First-principles data

We ran DFT-HSE06 on the B–Hf complex (B_{Si}–Hf_{Si}) in α-quartz SiO2 (lowest-energy configuration for each charge state) (remark: the supercell may bias an open shell's anisotropy; not checked against measurements) and found that its strain derivative of the formation energy in charge state 0 under tensile biaxial strain in the (001) plane is -17 meV/%, its lowest slope of formation energy vs. tensile strain among defect orientations, uniaxial stress along [100], charge 0 is -44 meV/% and its dE_f/dε for uniaxial stress ∥ [100] (ε > 0 in tension, q = 0, max. over orientations) is 48 meV/%.
We ran DFT-r2SCAN on an interstitial Fe atom (Fe_{i}) in monoclinic HfO2 (lowest-energy configuration for each charge state) (remark: the supercell may bias an open shell's anisotropy; not checked against measurements) and found that its formation energy shift per percent of tensile biaxial (001) strain, q = +1, at E_F = E_V is -104 meV/% and its first derivative of the defect formation energy with respect to tensile strain, [100] uniaxial stress, q = +1, Fermi level pinned at the top of the valence band is -37 meV/%.
We ran DFT-HSE06 on the Al–Mo complex (Al_{In}–Mo_{In}) in cubic In2O3 (lowest-energy configuration for each charge state) (remark: the supercell may bias an open shell's anisotropy; not checked against measurements) and found that its biaxial strain coefficient of the defect formation energy ((001) plane, tensile positive), lowest value over all orientations, charge state +2, Fermi energy at the valence-band edge is 89 meV/%, its biaxial strain coefficient of the defect formation energy ((001) plane, tensile positive), highest value over all orientations, charge state +2, Fermi energy at the valence-band edge is 159 meV/%, its minimum ∂E_form/∂ε over orientations, uniaxial tension along [110] with lateral relaxation, charge state +2, Fermi level at E_v is 17 meV/% and its max. dE_f/dε over orientations (uniaxial stress ∥ [110], tensile ε > 0, q = +2, E_F = E_VBM) is 86 meV/%.
We ran DFT-r2SCAN on the La–vacancy complex (La_{Zr}–v_{O}) in monoclinic ZrO2 (lowest-energy configuration for each charge state) (remark: the supercell may bias an open shell's anisotropy; not checked against measurements) and found that its strain derivative of the formation energy in charge state 0 under tensile biaxial strain in the (001) plane is -129 meV/% and its ∂E_form/∂ε for [100] uniaxial loading with free lateral relaxation, tensile strain positive, charge 0 is -35 meV/%.
When the Be–Cl complex (Be_{Ga}–Cl_{O}) in monoclinic Ga2O3 (lowest-energy configuration for each charge state) is calculated with DD-r2SCAN (remark: the supercell may bias an open shell's anisotropy; not checked against measurements), the formation energy shift per percent of tensile biaxial (001) strain, q = +1, at E_F = E_V is -12 meV/% and the first derivative of the defect formation energy with respect to tensile strain, [100] uniaxial stress, q = +1, Fermi level pinned at the top of the valence band is -10 meV/%.
We ran DFT-r2SCAN on the La–Na complex (La_{Ca}–Na_{Ca}) in fluorite CaF2 (lowest-energy configuration for each charge state) (remark: the supercell may bias an open shell's anisotropy; not checked against measurements) and found that its biaxial strain coefficient of the defect formation energy ((001) plane, tensile positive), lowest value over all orientations, charge state +1, Fermi energy at the valence-band edge is -144 meV/%, its biaxial strain coefficient of the defect formation energy ((001) plane, tensile positive), highest value over all orientations, charge state +1, Fermi energy at the valence-band edge is -73 meV/%, its minimum ∂E_form/∂ε over orientations, uniaxial tension along [110] with lateral relaxation, charge state +1, Fermi level at E_v is -39 meV/% and its max. dE_f/dε over orientations (uniaxial stress ∥ [110], tensile ε > 0, q = +1, E_F = E_VBM) is -18 meV/%.
We ran DFT-HSE06 on substitutional Pd on the Sn site (Pd_{Sn}) in cassiterite (SnO2) (lowest-energy configuration for each charge state) (remark: the supercell may bias an open shell's anisotropy; not checked against measurements) and found that its formation energy shift per percent of tensile biaxial (001) strain, q = +1, at E_F = E_V is 108 meV/% and its first derivative of the defect formation energy with respect to tensile strain, [100] uniaxial stress, q = +1, Fermi level pinned at the top of the valence band is 22 meV/%.
We ran DFT-HSE06 on the N–Si complex (N_{O}–Si_{Hf}) in zircon-type HfSiO4 (lowest-energy configuration for each charge state) (remark: the supercell may bias an open shell's anisotropy; not checked against measurements) and found that its strain derivative of the formation energy in charge state 0 under tensile biaxial strain in the (001) plane is 404 meV/%, its lowest slope of formation energy vs. tensile strain among defect orientations, uniaxial stress along [100], charge 0 is 170 meV/% and its dE_f/dε for uniaxial stress ∥ [100] (ε > 0 in tension, q = 0, max. over orientations) is 214 meV/%.